First-principles data

Crystal	Space group	Case	Method	Remark	Photon energy at which the absorption coefficient reaches 1 μm⁻¹ [eV]
Ca2GeSiN4	I-4	gap: G0W0, wavelength: 589, thickness: 500	r²SCAN with independent particles and G0W0's gap, where absorption reaches 1 per μm	-	5.48
LuYO3	Cm	gap: HSE06, wavelength: 589, thickness: 500	r²SCAN with independent particles and HSE06's gap, where absorption reaches 1 per μm	by direct transitions alone, 0.32 eV above the indirect gap	5.82